Calculated properties

HSE06-D3(BJ)//r2SCAN+rVV10 gives the reaction WF6 → WF5* + F* (dissociative adsorption) on bare WO$_3$(001) slab of the monoclinic polymorph (1.08 nm² cell) (remark: not checked against measurements) a ΔE$_{ads}$ before reaction (negative if bound) of -0.68 eV, an energy of the product relative to the separated reactants of -0.30 eV and a best-site reaction energy, separated reactants to product (best of the sites found) of -0.49 eV. rev-vdW-DF2//r2SCAN+rVV10 predicts that the reaction As(CH3)3(g) → As(CH3)2* + CH3* (dissociative adsorption; As(CH3)2 goes to the As atom and CH3 to the Al atom) at two bonded surface atoms (bare Al and bare As) on clean (110) AlAs (1.36 nm² cell) (remark: not checked against measurements) has a pre-reaction adsorption energy (negative = energetically favorable) of -1.18 eV and an energy of reaction from isolated reactants to product of -1.04 eV. HSE06-D3(BJ)//r2SCAN+rVV10 with a CCSD(T) cluster correction gives the reaction O-P(NMe2)2* + H2O → O-P(NMe2)(OH)* + HNMe2 (co-reactant's ligand exchange; following O-H* + P(NMe2)3 → O-P(NMe2)2* + HNMe2; the grafted P is bonded to one O of the surface) on (101) face of α-cristobalite (SiO$_2$) bearing 4.9 single silanols (≡Si–OH) per square nanometre (1.63 nm² cell) (remark: not checked against measurements) a pre-reaction adsorption energy (negative = energetically favorable) of -0.76 eV, an energy of reaction ΔE$_r$ (reactants and products both separated) of 0.01 eV, an energy change on going from infinitely separated reactants to surface-bound products, before any desorb of -0.71 eV and a gaseous product desorption energy of 0.72 eV. r2SCAN+rVV10 predicts that the reaction C2H2(g) → C2H2* (addition to dangling bonds; one C atom bonds to the bare site) at a bare C atom on otherwise H-covered diamond(001)-2×1 (a neighbouring C bears H, 1.01 nm² cell) (remark: not checked against measurements) has a ΔE$_{ads}$ before reaction (negative if bound) of -0.23 eV and an energy of the product relative to the separated reactants of -1.50 eV. HSE06-D3(BJ)//r2SCAN+rVV10 gives the reaction SiH4(g) → SiH3* + H* (dissociative adsorption) at the two atoms of one dimer (bare Ge and bare Ge) on clean 2×1-reconstructed Si(001) with two top layers of Ge (2.36 nm² cell) (remark: not checked against measurements) a ΔE$_{ads}$ before reaction (negative if bound) of -0.53 eV. rev-vdW-DF2//r2SCAN+rVV10 gives the etch step CH2F2(g) → CH2 (on 2 O) + 2 F (each on 1 Ti), with the surface's Ti-O and Ti-O parted (CH2F2 breaking its C-F bond) on bare anatase TiO$_2$(001) surface (1.28 nm² cell) (remark: not checked against measurements; the surface is metastable, as it has a lower form) an adsorption energy of the reactant in the initial state, negative when bound of -0.49 eV and an E(product) − E(separated reactants) of -4.05 eV. HSE06-D3(BJ)//r2SCAN+rVV10 predicts that the etch step (*N)(*O)2Si(OH) + H2O(g) → (*O)2Si(OH)2 + *NH (H2O breaking the Si-N back bond) on amorphous Si$_2$N$_2$O with 1.7 × 10¹⁴ NH$_2$/cm², 3.4 × 10¹⁴ OH/cm² and 3.4 × 10¹⁴ NH/cm² (at the Si that starts bonded to O at 1.62, O at 1.63, O at 1.63 and N at 1.71 Å, whose 1.71 Å bond breaks, 1.18 nm² cell) (remark: not checked against measurements; one patch of a glass that a learned potential made; one site of one small amorphous model; the surface is metastable, as it has a lower form) has an energy of adsorption before reaction (negative = favourable) of -0.95 eV and an energy change on forming the product from the separated reactants at the most favourable site identified of -0.36 eV. r2SCAN+rVV10 gives the etch step (*Si)2(*SiCl)SiCl + Cl(g) → (*Si)(*SiCl)SiCl2 + *Si (Cl• breaking the Si-Si back bond; doped with P; P in place of a subsurface Si, two bonds from the site) on Si(100)-(2×1):Cl with one Cl on each dimer atom (1.18 nm² cell) (remark: not checked against measurements; the radical is already chemically bound; without the halogen atom's spin-orbit coupling) an adsorption energy of the reactant in the initial state, negative when bound of -2.59 eV. RPBE//r2SCAN+rVV10 predicts that the reaction WF6 → WF5* + F* (dissociative adsorption) on Ge(100)-p(2×2) with tilted dimers and no adsorbates (1.28 nm² cell) (remark: not checked against measurements) has a ΔE$_{ads}$ before reaction (negative if bound) of 0.77 eV, an energy of the product relative to the separated reactants of 0.35 eV and a best-site reaction energy, separated reactants to product (best of the sites found) of 0.16 eV. RPBE//r2SCAN+rVV10 predicts that the ligand transfer F* + AlH(CH3)2 → H* + AlF(CH3)2, which hands H to a top Al atom (originally bonded to 4 F and 2 O) on AlOF in amorphous form (1.39 nm² cell) (remark: not checked against measurements; one site of one small amorphous model; the starting site has a lower form) has an adsorption energy of the reactant in the initial state, negative when bound of -0.81 eV, an E(adsorbed products) − E(separated reactants) of -0.57 eV and an E$_{rxn}$ for the most stable form of the surface found, isolated reactants to isolated products of -0.07 eV. r2SCAN+rVV10 gives the reaction O-H* + AlMe3 → O-AlMe2* + CH4 (first ligand exchange) on chlorinated α-Al$_2$O$_3$(0001) bearing 5.1 nm⁻² terminal Cl and 5.1 nm⁻² bridging OH (1.37 nm² cell) (remark: not checked against measurements) a pre-reaction adsorption energy (negative = energetically favorable) of -0.54 eV, an energy of reaction ΔE$_r$ (reactants and products both separated) of -1.93 eV, an energy change on going from infinitely separated reactants to surface-bound products, before any desorb of -2.03 eV and a gaseous product desorption energy of 0.10 eV. ωB97M-V//r2SCAN+rVV10 gives the reaction O-Ti(NMe2)3* + H2O → O-Ti(NMe2)2(OH)* + HNMe2 (co-reactant's ligand exchange; following O-H* + Ti(NMe2)4 → O-Ti(NMe2)3* + HNMe2; the grafted Ti is bonded to one O and one OH of the surface) on hydroxylated hexagonal-phase La$_2$O$_3$ (0001) (OH coverage = 10.0 nm⁻²) (1.20 nm² cell) (remark: not checked against measurements) a ΔE$_{ads}$ before reaction (negative if bound) of -0.68 eV, an E$_{rxn}$ (separated products vs. separated reactants) of -0.59 eV, an overall reaction energy at the best site found, separated reactants to separated products of -0.71 eV, a reaction energy excluding product desorption (separated reactants to adsorbed products) of -0.81 eV and a product desorption energy of 0.22 eV. HSE06-D3(BJ)//r2SCAN+rVV10 predicts that the reaction O-Ga(NMe2)2* + H2O → O-Ga(NMe2)(OH)* + HNMe2 (co-reactant's ligand exchange; following O-H* + Ga(NMe2)3 → O-Ga(NMe2)2* + HNMe2; the grafted Ga is bonded to one O and one OH of the surface) on hydroxylated wurtzite ZnO(0001), with 5.6 bridging OH per nm² (1.08 nm² cell) (remark: not checked against measurements; the polar slab has an unscreened field) has a ΔE$_{ads}$ before reaction (negative if bound) of -1.29 eV, an E$_{rxn}$ (separated products vs. separated reactants) of -0.37 eV, a reaction energy excluding product desorption (separated reactants to adsorbed products) of -0.56 eV and a product desorption energy of 0.19 eV. r2SCAN+rVV10 predicts that the etch step (*N)3Si(OH) + H2O(g) → (*N)2Si(OH)2 + *NH (H2O breaking the Si-N back bond, with a neighbouring group of the surface as the proton's relay) on β-Si$_3$N$_4$(10$\bar{1}$0) with a mixed termination of 4.5 NH$_2$ nm⁻² and 4.5 NH nm⁻² (1.32 nm² cell) (remark: not checked against measurements) has an energy of adsorption before reaction (negative = favourable) of -0.62 eV, an E(product) − E(separated reactants) of -0.30 eV and an energy change on forming the product from the separated reactants at the most favourable site identified of -0.42 eV. RPBE//r2SCAN+rVV10 gives the etch step CH3Cl(g) → CH3 (on 1 Al) + Cl (on 1 Al) (CH3Cl breaking its C-Cl bond) on adsorbate-free Al(111) (1.10 nm² cell) (remark: not checked against measurements) an adsorption energy of the reactant in the initial state, negative when bound of 0.09 eV and an E(product) − E(separated reactants) of -1.22 eV. HSE06-D3(BJ)//r2SCAN+rVV10 predicts that the etch step HF(g) → F (on 1 Zr) + H (on 1 O), with the surface's Zr-F and Zr-F formed, and O-Zr and Zr-F parted (HF splitting its H-F bond, starting over Zr and O) on ZrO$_2$($\bar{1}$11) (monoclinic), fluorinated, 18.0 F per nm² (1.33 nm² cell) (remark: not checked against measurements; the surface is metastable, as it has a lower form) has an energy of adsorption before reaction (negative = favourable) of -0.67 eV and an E(product) − E(separated reactants) of 0.20 eV. HSE06-D3(BJ)//r2SCAN+rVV10 predicts that the reaction H2(g) + Cl* → H* + HCl(g) (exchange with a surface group; the molecule's H atom bonds to the surface group's Cl atom, and the rest of the molecule stays on the surface) at a surface In atom on otherwise adsorbate-free InN(10$\bar{1}$0) surface (a neighbouring N bears H, 1.61 nm² cell) (remark: not checked against measurements) has a ΔE$_{ads}$ before reaction (negative if bound) of -0.12 eV, an E$_{rxn}$ (separated products vs. separated reactants) of 1.29 eV, a reaction energy excluding product desorption (separated reactants to adsorbed products) of 0.95 eV and a product desorption energy of 0.33 eV. rev-vdW-DF2//r2SCAN+rVV10 predicts that the reaction AsH3(g) → AsH2* + H* (dissociative adsorption; AsH2 goes to the Ga atom and H to the As atom) at two top atoms that face each other across a trough (bare Ga and bare As) on clean GaAs (110) facet (1.35 nm² cell) (remark: not checked against measurements) has a ΔE$_{ads}$ before reaction (negative if bound) of -0.50 eV and an energy of the product relative to the separated reactants of -0.32 eV. RPBE//r2SCAN+rVV10 gives the ligand transfer F* + WCl6 → Cl* + WFCl5, which hands Cl to a top Li atom (originally bonded to 5 F) on LiF(100) slab (1.18 nm² cell) (remark: not checked against measurements) an adsorption energy of the reactant in the initial state, negative when bound of 0.27 eV, a reaction energy at infinite separation of both reactants and products of 0.20 eV, an E(adsorbed products) − E(separated reactants) of 0.45 eV and an E$_{des}$ of the gaseous product of -0.26 eV. HSE06-D3(BJ)//r2SCAN+rVV10 predicts that the ligand transfer F* + Si(CH3)3(NMe2) → NMe2* + SiF(CH3)3, which hands NMe2 to a top Hf atom (originally bonded to 6 F) on HfF$_4$ in amorphous form (1.39 nm² cell) (remark: not checked against measurements; one site of one small amorphous model) has an adsorption energy of the reactant in the initial state, negative when bound of -1.56 eV, a reaction energy at infinite separation of both reactants and products of -0.25 eV, an E(adsorbed products) − E(separated reactants) of -0.97 eV and an E$_{des}$ of the gaseous product of 0.72 eV. r2SCAN+rVV10 predicts that the reaction MoOCl4 → MoOCl3* + Cl* (dissociative adsorption) on adsorbate-free Rh(111) (0.99 nm² cell) (remark: not checked against measurements; r2SCAN+rVV10's magnetism here may be an artefact) has a ΔE$_{ads}$ before reaction (negative if bound) of -4.07 eV, an energy of the product relative to the separated reactants of -4.51 eV and a best-site reaction energy, separated reactants to product (best of the sites found) of -4.71 eV. HSE06-D3(BJ)//r2SCAN+rVV10 with a ωB97M-V cluster correction gives the reaction Ga(CH3)3(g) → Ga(CH3)2* + CH3* (dissociative adsorption; Ga(CH3)2 goes to the Ge atom and CH3 to the Sn atom) at neighbouring atoms of two dimers in one row (bare Ge and bare Sn) on otherwise H-passivated Ge(001)-2×1 surface (2.56 nm² cell) (remark: not checked against measurements) a ΔE$_{ads}$ before reaction (negative if bound) of -0.73 eV and an energy of the product relative to the separated reactants of -2.09 eV. HSE06-D3(BJ)//r2SCAN+rVV10 predicts that the ligand transfer O* + POCl3 → O-POCl2* + Cl*, which hands Cl to a top In atom (originally bonded to 5 O) on clean (111) surface of bixbyite In$_2$O$_3$ (1.78 nm² cell) (remark: not checked against measurements) has an adsorption energy of the reactant in the initial state, negative when bound of -1.28 eV. r2SCAN+rVV10 predicts that the reaction GeH4(g) → GeH3* + H* (dissociative adsorption) at two neighbouring top atoms (bare C and bare C) on otherwise H-covered 4H-SiC(000-1) (0.98 nm² cell) (remark: not checked against measurements) has a ΔE$_{ads}$ before reaction (negative if bound) of -0.26 eV and an energy of the product relative to the separated reactants of -4.09 eV. rev-vdW-DF2//r2SCAN+rVV10 predicts that the ligand transfer F* + B(CH3)3 → CH3* + BF(CH3)2, which hands CH3 to a top Mg atom (originally bonded to 5 F) on MgF2(110) (1.58 nm² cell) (remark: not checked against measurements) has an adsorption energy of the reactant in the initial state, negative when bound of -0.62 eV, an E(adsorbed products) − E(separated reactants) of 1.32 eV and an E$_{rxn}$ for the most stable form of the surface found, isolated reactants to isolated products of 1.89 eV. HSE06-D3(BJ)//r2SCAN+rVV10 gives the ligand transfer F* + Sn(acac)2 → acac* + SnF(acac), which hands acac to a top Ga atom (originally bonded to 5 F) on GaF$_3$ in amorphous form (1.39 nm² cell) (remark: not checked against measurements; one site of one small amorphous model) an adsorption energy of the reactant in the initial state, negative when bound of -1.67 eV, a reaction energy at infinite separation of both reactants and products of -1.17 eV, an E(adsorbed products) − E(separated reactants) of -2.13 eV and an E$_{des}$ of the gaseous product of 0.97 eV. rev-vdW-DF2//r2SCAN+rVV10 predicts that the reaction N2H4 → NH2* + NH2* (dissociative adsorption) on bare Au(111) (1.16 nm² cell) (remark: not checked against measurements) has a ΔE$_{ads}$ before reaction (negative if bound) of -0.74 eV, an energy of the product relative to the separated reactants of 0.69 eV and a best-site reaction energy, separated reactants to product (best of the sites found) of -0.26 eV.